Calculations on MnGa4 in Im-3m, no. 229 with DFT (PBE) (remark: doubtful) yield a density of states within about 0.4 eV of the Fermi energy of 0.351 states/eV per atom.

Calculations on HfW2TiSi8 in Amm2, no. 38 (on the lattice of HfZr2TiSi8) with r2SCAN meta-GGA yield a density of states within about 0.4 eV of the Fermi energy of 0.460 states/eV per atom.

With DFT (PBE), we obtain for Ta5Ge3 in I4/mcm, no. 140 a density of states within about 0.4 eV of the Fermi energy of 0.372 states/eV per atom.

Calculations on PtNiGe in Pm, no. 6 (-1.6% biaxial strain in the (010) plane) with MS2 yield a density of states within about 0.4 eV of the Fermi energy of 0.299 states/eV per atom.